DFT results

Crystal	Symmetry	Case	Method	Remark	Result
BaZrO₃(100) on a hexagonal CdSe(10-10) substrate	-	-	r²SCAN+rVV10	-	work of separation 0.672 J/m²; shortest distance across 2.18 Å; interface dipole -2.57 eV
PdGa(100) on top of ferroelectric orthorhombic ZrO₂(100)	-	-	r²SCAN+rVV10 with HSE06 band edges	this method failed a lab check: a barrier's change between two metals on one substrate	electron barrier 1.10 eV; hole barrier 4.40 eV
film of Co(0001) on ZrN(001)	-	-	r²SCAN+rVV10	-	work of separation 2.95 J/m²; work of adhesion (at most twice the metal's surface energy) 2.95 J/m²; contact angle 81.0 degrees; spacing 2.24 Å
ZnSnSb₂(100) on a Zn₂SnO₄(001) [spinel (100)] substrate	-	-	r²SCAN+rVV10	-	work of separation 0.495 J/m²; shortest distance across 2.04 Å; interface dipole 0.279 eV
Au(111) on a Bi₂TeO₆(111) substrate	-	-	r²SCAN+rVV10	-	shortest distance across 2.26 Å; interface dipole 0.500 eV
ZrSeS/MoₓW₁₋ₓTe₂ (x = 0.75) bilayer	-	-	r²SCAN+rVV10 with HSE06 band edges	unreliable, as it has next to no gap; this method failed a lab check: barrier for holes	hole barrier from the lower sheet into the upper 1.12 eV
NiSi₂(111) on top of Cu₂O(111)	-	-	r²SCAN+rVV10 with HSE06 band edges	this method failed a lab check: a barrier's change between two metals on one substrate	electron barrier 0.831 eV; hole barrier 1.12 eV
BaGeF₆(01-12) on a GaAs(110) substrate	-	-	r²SCAN+rVV10	-	work of separation 0.335 J/m²; shortest distance across 2.20 Å; interface dipole -0.538 eV
NiGe(101) on a Zn₃P₂(101) substrate	-	-	r²SCAN+rVV10	-	shortest distance across 2.33 Å; interface dipole 0.540 eV
Fm-3m Ag(110) on I-43d Bi4Si3O12(110)	-	-	r²SCAN+rVV10 with HSE06 band edges	this method failed a lab check: a barrier's change between two metals on one substrate	electron barrier 1.92 eV; hole barrier 2.91 eV
Ti₆N₅	C2/m	(10-1) slab	r²SCAN	-	surface energy 1.69 J/m²
MnO₂(100) on a Ge(100) substrate	-	-	r²SCAN+rVV10	-	shortest distance across 1.81 Å; interface dipole 2.43 eV
MoSi₂N₄/Bi₂Se₃ bilayer	-	-	HSE06 with r²SCAN's spin-orbit shift	-	theoretical lower sheet's gap 0.915 eV; theoretical upper sheet's gap 2.40 eV
hexagonal MoS₂(0001)/hexagonal CdS(0001)B heterointerface, fit 2	-	-	r²SCAN+rVV10 with HSE06 band edges	-	valence offset (film less substrate) -0.0505 eV; conduction offset (film less substrate) -0.796 eV
I4/mmm Sr4P2O(001) on P-4m2 CdZnTe2(100) [zincblende (110)]	-	-	r²SCAN+rVV10 with HSE06 band edges	-	valence offset (film less substrate) 0.178 eV; conduction offset (film less substrate) 0.554 eV
CaSc₂O₄(001)/Ca₄As₂O(001) heterointerface	-	-	r²SCAN+rVV10 with HSE06 band edges	-	valence offset (film less substrate) -3.22 eV; conduction offset (film less substrate) 0.117 eV